Computed values

When CoPd in P3m1, #156 (-1.2% uniaxial strain along [0001]) is calculated with EAM (force field), the atomic volume is 13.1 Å³ per atom.

We ran PET-OMat-S (machine-learned potential) on NbNiGe2Si2 in C2, #5 and found that its formation energy is -0.04 eV atom⁻¹.

When In5AlPSb5 in Cm, #8 is calculated with DFT-LDA, the calculated Eg is 0.00 eV.

We ran GGA-PBEsol on YBiSbO4Br in I4/mmm, #139 (+0.75% biaxial strain in the (001) plane) (remark: without LO-TO splitting) and found that its highest phonon wavenumber at q = 0 (without LO–TO splitting) is 552 cm⁻¹.